α-quartz SiO2, Nb_Si, charge 0, spin 1/2, about C2 symmetry, nucleus: Nb with 4 O at 1.89 to 1.90 Å, part of the defect and with the most spin; HSE06 (remark: transition-metal guests' couplings missed their lab check; much of the isotropic part may be the PAW potential's error; the PAW potential put a test molecule's isotropic part far off; the orbital term is left out, and may be large); smallest-magnitude principal value of the ⁹³Nb hyperfine tensor: 149 MHz; principal component of A(⁹³Nb) with the second-largest absolute value: 178 MHz; largest-magnitude principal value of the ⁹³Nb hyperfine tensor: 395 MHz; core spin-polarization correction to the Fermi-contact hyperfine parameter a_iso of ⁹³Nb: -43.0 MHz